DFT results

Calculations on the splitting of surface-bound (CH3)2NNH2 into surface-bound CH3N(CH2)NH2 and one H adatom on Ru(0001) with C6H5C2H5 preadsorbed at an areal density of 1.3 nm⁻² (1.59 nm² cell, PhEt: ethylbenzene) with RPBE//rev-vdW-DF2 (remark: the clean surface's cell may differ in width) yield an ETS(covered) − ETS(clean), both relative to the gas phase of 0.96 eV.
Calculations on the reaction MoCp(CO)2(NO)* → Mo(CO)2(NO)* + (Cp)* on Mo(321) precovered with 10.8 O per nm² (lateral cell area: 1.67 nm²) with optB88-vdW//rev-vdW-DF2 (remark: the same calculation in rev-vdW-DF2 missed its lab check on clean surfaces' barriers; the surface itself rearranges; the layer rearranges into a higher form than its reference, and a lower one may exist; only an estimate, as no saddle converged; the clean surface's value is doubtful) yield an ETS(covered) − ETS(clean), both relative to the gas phase of 4.27 eV.
With rev-vdW-DF2, we obtain for BH3* → BH2* + H* on acac-precovered Rh(111) (1.9 acac/nm²) (1.57 nm² cell, acac: acetylacetonate) (remark: this method missed its lab check on clean surfaces' barriers; the clean surface's cell may differ in width) an ETS(covered) − ETS(clean), both relative to the gas phase of 0.13 eV.